Q: What does DFT-PBEsol give for the InGaO3 (0001) surface (R-3, rhombohedral) (9.4 Å film)?
A: The mean distance to the nearest neighbour is 1.984 Å, the distance between the film's outermost nuclei is 7.192 Å and the shortest distance between two atoms is 1.908 Å.

Task: estimate the DFT-r2SCAN result for the (010) surface of Al3InN4 (Cm) (6.4 Å film).
Answer: mean distance to the nearest neighbour 1.856 Å, distance between the film's outermost nuclei 5.095 Å and shortest distance between two atoms 1.789 Å

Task: estimate the DFT-PBE result for the (10-10) surface of Mn3Ni6InGa2 (P-3m1) (10.8 Å film).
Answer: mean distance to the nearest neighbour 2.453 Å, distance between the film's outermost nuclei 9.546 Å and shortest distance between two atoms 2.332 Å

Q: What does DFT-PBEsol give for the Ni3Fe (100) surface (Pmmn, orthorhombic) (6.0 Å film)?
A: The mean distance to the nearest neighbour is 2.426 Å, the distance between the film's outermost nuclei is 3.999 Å and the shortest distance between two atoms is 2.420 Å.

Q: What does DFT-r2SCAN give for a (110)-oriented surface of ThCl4 (thorium tetrachloride) (I41/amd, tetragonal) (17.9 Å film)?
A: The mean distance to the nearest neighbour is 2.705 Å, the distance between the film's outermost nuclei is 18.31 Å and the shortest distance between two atoms is 2.548 Å.

Task: estimate the DFT (LDA) result for the CuPt-ordered GaP0.5As0.5 (11-20) surface (5.8 Å film).
Answer: mean distance to the nearest neighbour 2.344 Å, distance between the film's outermost nuclei 4.453 Å and shortest distance between two atoms 2.302 Å

Task: estimate the DFT-PBEsol result for the WTiO4 (010) surface (Cmmm, orthorhombic) (10.3 Å film).
Answer: mean distance to the nearest neighbour 1.934 Å, distance between the film's outermost nuclei 9.649 Å and shortest distance between two atoms 1.840 Å

Q: What does DFT-r2SCAN give for the CaBi2 (001) surface (Cmcm, orthorhombic) (6.8 Å film)?
A: The mean distance to the nearest neighbour is 3.236 Å, the distance between the film's outermost nuclei is 4.758 Å and the shortest distance between two atoms is 3.040 Å.

Task: estimate the DFT-PBEsol result for the (10-10) surface of Ti3Nb3Bi2 (R32) (8.7 Å film).
Answer: mean distance to the nearest neighbour 2.694 Å, distance between the film's outermost nuclei 7.022 Å and shortest distance between two atoms 2.591 Å

Q: What does DFT-PBEsol give for the CuAl3 (010) surface (C2/m, monoclinic) (7.0 Å film)?
A: The mean distance to the nearest neighbour is 2.607 Å, the distance between the film's outermost nuclei is 5.639 Å and the shortest distance between two atoms is 2.488 Å.

Q: What does DFT-PBEsol give for the (10-10) surface of wurtzite GaAs (P63mc) (13.8 Å film)?
A: The mean distance to the nearest neighbour is 2.439 Å, the distance between the film's outermost nuclei is 12.11 Å and the shortest distance between two atoms is 2.376 Å.

Q: What does DFT (LDA) give for a (110)-oriented surface of Au (gold) (11.4 Å film)?
A: The mean distance to the nearest neighbour is 2.789 Å, the distance between the film's outermost nuclei is 9.794 Å and the shortest distance between two atoms is 2.768 Å.

Task: estimate the DFT-PBEsol result for a (001)-oriented surface of KF (potassium fluoride) (Fm-3m, cubic) (16.0 Å film).
Answer: mean distance to the nearest neighbour 2.634 Å, distance between the film's outermost nuclei 13.28 Å and shortest distance between two atoms 2.622 Å

Q: What does DFT-PBEsol give for the ordered Sc0.6Al0.4N (110) surface (C2/m, monoclinic) (11.6 Å film)?
A: The mean distance to the nearest neighbour is 1.997 Å, the distance between the film's outermost nuclei is 10.84 Å and the shortest distance between two atoms is 1.776 Å.

Task: estimate the DFT-PBEsol result for the BaFe2PAs (100) surface (I4mm, tetragonal) (7.7 Å film) (remark: doubtful).
Answer: mean distance to the nearest neighbour 2.397 Å, distance between the film's outermost nuclei 6.033 Å and shortest distance between two atoms 2.113 Å

Task: estimate the DFT-PBEsol result for a (0001)-cut slab of Co (cobalt) (about 12 Å thick, with Ir for the outermost Co).
Answer: mean distance to the nearest neighbour 2.439 Å, height between the outermost atoms 10.26 Å and distance from a replaced site to the nearest atom of the rest of the film 2.575 Å